According to DD-r2SCAN, a substitutional vanadium impurity at the lanthanum site in hexagonal La2O3 (total magnetic moment 0 μB for q = +2 and 1 μB for q = +1) (remark: the host also self-traps holes; such values missed their lab check) has a photon energy of vertical emission on hole capture at charge +1, if radiative of 1.35 eV and a vertical hole photoionization energy of the defect in charge state +2 of 4.23 eV. At the harmonic transition-state theory on rev-vdW-DF2 level, the reaction SiHCl3* → SiCl3* + H* on Si-terminated C54-TiSi2(111) precovered with 3.9 (Cp) per nm² (supercell area of 1.82 nm²) (remark: this method missed its lab check on clean surfaces' barriers; the layer has a lower arrangement that the search missed; DFT didn't follow the whole path; the saddle is mainly another motion than the bond's breaking; may be too fast, as any rise to the separated fragments isn't counted) shows a 200 °C forward rate constant, log10(k/s⁻¹) of -6.4, a 300 °C forward rate constant, log10(k/s⁻¹) of -3.2, a 400 °C forward rate constant, log10(k/s⁻¹) of -1.0 and a common logarithm of the reaction probability per surface collision from the gas phase at 300 °C, layer blocking not included of -16.3. According to r2SCAN+rVV10, an isolated slab with 5 metal-atom layers built from bulk ferroelectric Pca21 Hf0.5Zr0.5O2 in the (111) orientation (P along c, Hf and Zr ordered on alternate planes, 4 NH substituted for as many O per 45 Å² on each face) (remark: not checked against measurements; sensitive to the arrangement of H; the k-mesh can miss a band edge) has an ionization potential E_vac − E_VBM at the positively polarized surface of 3.96 eV, an electron affinity (EA) on the face with negative polarisation charge of 2.33 eV and a calculated E_g (counting any surface states) of 2.94 eV. At the harmonic transition-state theory on r2SCAN+rVV10//rev-vdW-DF2 level, the elementary step Al(C2H5)2(Cp)* -> Al(C2H5)(Cp)* + C2H5* on the Al/Sc-terminated Al3Sc(111) slab (remark: the same calculation in rev-vdW-DF2 missed its lab check on barriers; an adsorbate's ring lies on the surface, and has nearly left its metal) shows a 200 °C forward rate constant, log10(k/s⁻¹) of 7.5, a 300 °C forward rate constant, log10(k/s⁻¹) of 8.5 and a 400 °C forward rate constant, log10(k/s⁻¹) of 9.2.